Task: estimate the HSE06 result for an interface-adjacent O vacancy for o-Hf0.5Zr0.5O2(100) on a-SiO2 (site in the amorphous SiO2 film, 1.9 Å off interface 1, CN = 2 (Si)) (remark: one site in one model; a metastable level; this method missed its lab check).
Answer: Fermi energy, from the orthorhombic Hf0.5Zr0.5O2 VBM, at which charge states +1 and 0 are equally stable 1.15 eV, transition level below conduction band of orthorhombic Hf0.5Zr0.5O2 (+1/0) 4.41 eV, defect level (+1/0) above EV of a-SiO2 1.67 eV and CTL (+1/0) depth below the a-SiO2 CBM 5.80 eV